Computed values

NiCp(NO) adsorbed on Al/Ni-terminated NiAl(110) precovered with 22.4 Ni per nm², 0.94 nm² cell by rev-vdW-DF2 (remark: the surface itself rearranges; the layer rearranges into a higher form than its reference, and a lower one may exist; an adsorbed state may be short-lived) -> shortest bond from adsorbate Ni to surface Ni 2.39 Å, shortest bond from adsorbate C to surface Ni 1.98 Å, shortest bond from adsorbate N to surface Ni 1.75 Å, longest Ni-C bond length within the adsorbate 2.17 Å, longest C-C bond length within the adsorbate 1.47 Å, Ni-N bond length within the adsorbate 1.80 Å